r2SCAN predicts that a (2 1 0) slab of Ir5Mg2GeB2 in P4/mbm (top layer Mg, then Mg and Ir3Ge) has a work function of 4.52 eV.